Calculated properties

Crystal & Space group & System & Functional & Remark & Result \\
\hline
In$_{3}$AlGaP$_{2}$As$_{3}$ & Pm & - & r2SCAN & - & CBM effective mass 0.08 m0 \\
Ru$_{2}$FeAl & Fm$\bar{3}$m & moments at tetrahedral angles & LDA & - & net magnetization 0.00 μ_B/atom \\
Co$_{2}$NiSn & P4/mmm & constrained to the Co$_{2}$NiGa lattice & MACE-MPA-0 (machine-learned potential) & without LO-TO splitting & highest optical phonon frequency at Γ 306 1/cm \\
RuCuAl$_{2}$ & P4/mmm & - & PBEsol & - & formation enthalpy -0.51 eV/atom \\